Computed values

| crystal | space group | case | method | remark | result | experimental value |
|---|---|---|---|---|---|---|
| rhombohedral ordered AlP₀.₄As₀.₆ | R3m, #160 | Pb incorporated on the Al sublattice (Pb_{Al}) (site 3 of 5), 1-in-15 replacement | r²SCAN | doubtful | net spin moment of the cell 0.250 μB; largest spin moment on one atom 0.027 μB | - |
| tetragonal Ba₂FeNbO₆ (barium iron niobium oxide) | P4/mmm, #123 | neutral interstitial Cu (Cuᵢ), periodic cell with 30 atoms | r2SCAN+rVV10 | not the ground state | density of states within about 0.4 eV of the Fermi level 0.171 states/eV per atom; spin polarisation near the Fermi level -56.13 %; net spin moment of the cell 13.61 μB; largest spin moment on one atom 3.684 μB | - |
| (11-20)-oriented trigonal ordered CdS₀.₅Se₀.₅ surface | P3m1, #156 | film 6.3 angstroms in thickness | PBEsol | - | mean distance to the nearest neighbour 2.508 Å; distance between the film's outermost nuclei 4.671 Å; shortest distance between two atoms 2.447 Å | - |
| tetragonal CsRbSe (cesium rubidium selenide) | P4/nmm, #129 | - | PET-OMAD-S+D3(BJ) (machine-learned potential) | - | formation energy -1.12 eV/atom | - |
| TaNb3Se8 | P2/m | neutral Se vacancy (site 3 of 4), 24-atom cell | r²SCAN | - | density of states within about 0.4 eV of the Fermi level 0.591 states/eV per atom | - |
| trigonal GaBP₂ | P3m1, #156 | - | PET-MAD-S 1.6 (machine-learned potential) | - | formation energy -0.23 eV/atom | - |
| orthorhombic Li₂S (lithium sulfide) | Immm, #71 | Br incorporated on the S sublattice (Br_{S}), biaxial ε∥ = +3.6% on (110), doping level 1/8 | PBE | - | substitution energy 1.88 eV | - |
| orthorhombic TiSi₂ (titanium silicide) | Immm, #71 | (010) face, film 5.1 angstroms in thickness | PBE | - | surface energy 1.83 J/m2 | - |
| (001)-oriented orthorhombic WGeSi surface | Cmcm, #63 | film 4.6 angstroms in thickness | r²SCAN | doubtful: it includes the strain energy of another functional's geometry | surface energy 2.04 J/m2 | - |
| CaMgF4 | Cmmm | (010) surface, 7.1 Å film | PBEsol | - | ionization potential 8.55 eV | - |
| cubic ordered K₀.₂₅Na₀.₇₅I | Pm-3m, #221 | - | HSE06+D3(BJ) | - | theoretical widest gap near the Fermi level 4.551 eV; theoretical gap between filled and empty levels 4.551 eV | - |
| (100)-oriented tetragonal ordered Hg₀.₂Mg₀.₈Te surface | I-4, #82 | film 10.2 angstroms in thickness | RPBE | - | ionization potential 5.49 eV | - |
| tetragonal ordered LiCl₀.₈Br₀.₂ | I4/mmm, #139 | neutral Li vacancy (V_{Li}) (next to 6 Cl), 50-atom supercell, referenced to the pure elements | PET-OMat-S+D3(BJ) (machine-learned potential) | - | formation energy 2.97 eV | - |
| pyrochlore La₂Ti₂O₇ | - | neutral Ti vacancy (V_{Ti}), periodic cell with 44 atoms | r²SCAN | - | mean outward shift of the defect site's first shell of neighbours 0.264 Å; largest shift of a host atom 0.323 Å | - |
| w-BN | P63mc | (10-10) surface, 4.4 Å film | PBE0@PBE | - | electron affinity 0.71 eV | BN (cubic, F-43m): electron affinity = -0.3 eV |
| BiSbSeTe₂ | - | neutral Se vacancy (V_{Se}) (next to 1 Bi and 2 Sb) in a sheet, periodic cell with 20 atoms | HSE06@PBE | - | theoretical widest gap near the Fermi level 0.793 eV; theoretical gap between filled and empty levels 0.428 eV | - |